Computed values

bilayer with MgBr2 on top of WSe2 by r2SCAN+rVV10 with HSE06 band edges → electron barrier from the lower sheet into the upper 1.35 eV
bilayer with PtSe2 on top of W0.25Mo0.75Se2 by r2SCAN+rVV10 with HSE06 band edges → electron barrier from the lower sheet into the upper -0.326 eV
bilayer with W0.75Mo0.25Se2 on top of Sb2Te3 by r2SCAN+rVV10 with HSE06 band edges → electron barrier from the lower sheet into the upper 0.831 eV
bilayer with SnS2 on top of phosphorene by r2SCAN+rVV10 with HSE06 band edges (remark: unreliable, as it has next to no gap) → electron barrier from the lower sheet into the upper -0.934 eV
bilayer with LaOI on top of WS2 by r2SCAN+rVV10 with HSE06 band edges → electron barrier from the lower sheet into the upper 1.32 eV
bilayer with MoSTe on top of GaGeTe by r2SCAN+rVV10 with HSE06 band edges → electron barrier from the lower sheet into the upper 0.456 eV
bilayer with MoTe2 on top of ZrS3 by r2SCAN+rVV10 with HSE06 band edges → electron barrier from the lower sheet into the upper 0.856 eV
bilayer with Mg(OH)2 on top of WSTe by r2SCAN+rVV10 with HSE06 band edges → electron barrier from the lower sheet into the upper 1.95 eV
bilayer with phosphorene on top of In2Se3-tet by r2SCAN+rVV10 with HSE06 band edges → electron barrier from the lower sheet into the upper 0.163 eV
ZnPS3 on HfS2 by r2SCAN+rVV10 with HSE06 band edges → electron barrier from the lower sheet into the upper 1.54 eV
bilayer with CdI2 on top of CdPSe3 by r2SCAN+rVV10 with HSE06 band edges → electron barrier from the lower sheet into the upper 0.301 eV
bilayer with GeH on top of MoS2 by r2SCAN+rVV10 with HSE06 band edges → electron barrier from the lower sheet into the upper 1.02 eV
bilayer with ScOBr on top of HfS2 by r2SCAN+rVV10 with HSE06 band edges → electron barrier from the lower sheet into the upper 1.61 eV
bilayer with WSi2N4 on top of MoTe2 by r2SCAN+rVV10 with HSE06 band edges → electron barrier from the lower sheet into the upper 0.706 eV
bilayer with MoTe2 on top of W0.75Mo0.25Se2 by r2SCAN+rVV10 with HSE06 band edges → electron barrier from the lower sheet into the upper -0.128 eV
bilayer with PtTeSe on top of PtS2 by r2SCAN+rVV10 with HSE06 band edges → electron barrier from the lower sheet into the upper -0.243 eV